Formula  Symmetry  System  Functional  Result
sodium metaniobate  R3c  (112̄0) slab, film thickness 5.5 Å  DFT (PBE)  ionization energy 5.5 eV
zirconium platinum silicide (ZrPtSi₂)  Pmn2₁  -  DFT (LDA)  N(E) within ~0.2 eV of E_F 0.273 states/eV per atom